First-principles data

We ran PBEsol on a neutral He interstitial defect in InPd [P6/mmm] (36-atom cell, In-rich) and found that its defect formation energy is 0.6 eV.